Calculated properties

When Ba3Fe4CrO12 [C2] is calculated with r²SCAN+U, the theoretical density is 4.47 g/cm3 and the E_hull (compound itself excluded from the hull) is 9 meV/atom.
We ran DFT-PBE on YBC3 [Pmc21, #26] and found that its theoretical density is 4.54 g/cm3, its E_hull (compound itself excluded from the hull) is 283 meV/atom, its E_coh per atom is 6.83 eV atom⁻¹ and its density of states at the Fermi level is 0.18 per eV per atom.